HSE06 predicts that interstitial Ar in rhombohedral BaTiO3 (R3m) (remark: the carriers may be the host's own; a lower state may be missing; the guest may have taken a host atom's site; a charge may not be stable; the host's gap is unsure; this method missed its lab check) has a (4+/3+) level relative to the valence band maximum of 0.68 eV, a (4+/3+) level's depth below the conduction band minimum of 3.61 eV, a (3+/2+) level relative to the valence band maximum of 0.85 eV and a (3+/2+) level's depth below the conduction band minimum of 3.44 eV.

HSE06 on r²SCAN geometries gives an In atom (neighbours O at 2.07, 2.12, 2.14, 2.14 and 2.14 Å; nearest metal Ga at 3.29 Å; 4.64 Å from the defect) at an O vacancy (charge +1; the missing O was bonded to 3 Ga; nearest metals Ga at 1.6 Å, Ga at 1.8 Å, Ga at 2.4 Å, Ga at 3.6 Å and Ga at 3.7 Å) in amorphous In-Ga-Zn oxide (In:Ga:Zn = 1:4:1) (remark: a learned potential made the glass; this form is never the stable one in HSE06) a s contribution to the local spin moment in the PAW sphere of 0.002 electrons, a p contribution to the atom's net spin in its projector augmented-wave (PAW) sphere of 0.002 electrons and a net spin of d character in the atom's projector augmented-wave sphere of 0.001 electrons.

HSE06 on r²SCAN geometries predicts that an In atom (neighbours O at 2.11, 2.13, 2.16 and 2.18 Å; nearest metal Zn at 3.03 Å; 5.76 Å from the defect) at an O vacancy (charge +1; the missing O was bonded to 2 In, 1 Ga and 1 Zn; nearest metals In at 2.4 Å, In at 2.4 Å, Zn at 2.5 Å, Ga at 2.7 Å and Ga at 3.2 Å) in amorphous In-Ga-Zn oxide (In:Ga:Zn = 2:1:3) (remark: not checked against measurements; a learned potential made the glass; it may ionize in a larger cell; this method's Ga and In couplings were 30 to 70% too small in two measured radicals; the isotropic part lacks core polarization; this form is never the stable one in HSE06) has an isotropic part of the ¹¹⁵In hyperfine tensor of 1837 MHz, a ¹¹⁵In A-tensor principal value (smallest by absolute value) of 1780 MHz, an intermediate-magnitude principal value of the ¹¹⁵In hyperfine tensor of 1783 MHz and a principal ¹¹⁵In hyperfine coupling constant of greatest magnitude of 1948 MHz.

rev-vdW-DF2//r²SCAN+rVV10 predicts that the reaction Al* + 3 HCl(g) + pyridine(g) → Al vacancy holding 3 H + AlCl3(py)(g) (py = pyridine) at a top Al atom (originally bonded to 3 O) on bare a-Al2O3 slab (1.11 nm² cell) (remark: not checked against measurements; one patch of a glass that a learned potential made) has an overall reaction energy per removed atom of -3.61 eV.

r2SCAN gives Ga-site Hg in monoclinic indium gallium zinc oxide (InGaZnO4) (P2/m) (with its cations ordered, net spin 1 μB at charge 0 and 0 μB at charge -1) (remark: such energies were too low in their lab check) a vertical optical emission energy, conduction band to defect, charge 0 before capture of 0.55 eV and a vertical excitation energy from the VBM to the defect level, initial charge state 0 of 1.25 eV.

PW6B95-D3(BJ)//ωB97X-D3(BJ) gives a ligand-exchange intermediate for RhCl3(g) + AlI3(g) → RhCl2I(g) + AlClI2(g) (singlet, with both the old and the new bonds) (remark: not checked against measurements; a ground state's spin is unsure) a H(298 K) − ΣH(free reactants, 298 K) of -240.6 kJ/mol.

rev-vdW-DF2 gives O in place of one Cu atom 2.5 Å below the Cu(110) surface (O relaxes off the site) (remark: this method missed its lab check on pure metals) a formation energy of substitutional O on the Cu site relative to H2O(g) − H2(g) and Cu(s) of 2.48 eV and an E_seg (vs. equivalent site 3.7 Å deep, negative when this site is preferred) of -0.04 eV.

r²SCAN+rVV10 predicts that the reaction Ti-O + NH3 → Ti-NH2 + H-O of one molecule with one Ti-O bond in TiO2 glass (at one 1.78 Å bond picked for a low transition state, with the attacked Ti bonded to 5 O, and the leaving O to 2 Ti at an angle of 131° to the bond, before the molecule comes) (remark: a learned potential made the glass) has a partial charge of the attacked titanium from Bader analysis of 2.29 e and a leaving O Bader charge of -1.05 e.

PBEsol on HSE06 geometries gives the model's 20 O atoms bonded to four Zr in the amorphous ZrO2 in a stack of ZrO2 on SiO2 (both amorphous) (remark: atoms' shifts narrowly missed their lab check; one small model of the interface) a site-averaged O 1s XPS binding energy shift from the mean peak position inside the amorphous ZrO2 (initial-state approximation) of 0.16 eV, a lowest value of the initial-state O 1s core-level shift (CLS) with the mean line inside the a-ZrO2 layer taken as zero of -0.22 eV and a max. initial-state O 1s BE shift (vs. mean BE inside the a-ZrO2) of 0.47 eV.

LC-ωPBE-D3(BJ)/SMD//B3LYP-D4 predicts that the aqueous oxidation of the Si-Si bond of SiH(SiH3)2-SiH3 (a cluster model of silicon) by HOCl (3 further explicit waters, etchant at 1 mol/L, one-step oxidation) (remark: this method missed its lab check) has a ΔG‡(25 °C, largest rise from reactants or any earlier minimum) of 123.7 kJ/mol and a decadic logarithm of the Eyring–Polanyi rate per bond in s⁻¹ at 25 °C with etchant at 1 mol dm⁻³ of -8.9.

LC-ωPBE-D3(BJ)/SMD//B3LYP-D4 gives the aqueous HF + HCl etch step that breaks the Si-O bond of the SiO2 model cluster Si(OH)2F-OSi(OH)3 (3 further explicit waters, etchant at 1 mol/L, its parts already together, associative path) (remark: this method missed its lab check) a ΔG‡(25 °C, largest rise from reactants or any earlier minimum) of 41.3 kJ/mol and a log10 of the Eyring rate constant per bond (s⁻¹) at 25 °C and 1 M preassociated etchant of 5.6.

HSE06+D3(BJ)//r²SCAN+rVV10 gives Bi6 cluster adsorbed on monolayer WSe2 (unreacted with the surface) (remark: the same calculation in r2SCAN+rVV10 missed its lab check; the program warned about an electronic state) an energy of the heaped or upright form less the flat-lying form of -2.01 eV.

LAK on r²SCAN geometries gives an O atom (bonded to 2 In, 1 Ga and 1 Zn; to 2 In and 1 Ga without the defect; 3.19 Å from the defect) at interstitial H (charge -1; as a hydroxyl; nearest metals In at 2.4 Å, In at 2.6 Å, Zn at 2.6 Å, In at 2.6 Å and In at 3.3 Å) in a-In–Ga–Zn–O with cation ratio In:Ga:Zn = 2:1:1 (remark: such values missed their lab check; a learned potential made the glass; it may ionize in a larger cell; metals trap two of the electrons, and in HSE06 such forms are almost never as stable as charge +1) a C_Q(¹⁷O) of 3.32 MHz.

DD-r²SCAN gives O-site As in monoclinic hafnium(IV) oxide (on the O site with 3 Hf neighbours at a mean 2.08 Å, net spin 0 μB at charge +5 and 1 μB at charge +4, in a metastable form at charge +4) (remark: it has rearranged away from the named sites; one charge is never the lowest (negative U); such values missed their lab check) a spectral width of the emission at T = 0 K (e⁻ capture, initial q = +5) of 0.41 eV.

RPBE ΔSCF on r²SCAN+rVV10 geometries predicts that an O atom (bonded to C) of intact adsorbed CO2 on Ru(0001) with a quarter monolayer of atomic oxygen adsorbed at hcp hollows in a (2×2) arrangement (coverage 0.99 per nm²) has an O 1s core-level binding energy relative to EF (calibrated against one experimental peak) of 533.98 eV.

LAK + Boltzmann transport with a constant mean free path predicts that tetragonal BaIr2B2 (I4/mmm) (r2SCAN structure) (remark: not checked against measurements) has an orbital MR (B ⊥ I, Bλ = 100 T nm, three-axis average) of 1.3 %, an orbital MR (B ⊥ I, Bλ = 1000 T nm, three-axis average) of 49 %, a longitudinal orbital magnetoresistance Δρ/ρ at Bℓ = 100 T nm, averaged over three axes of 0.39 % and a longitudinal orbital magnetoresistance Δρ/ρ at Bℓ = 1000 T nm, averaged over three axes of 9.9 %.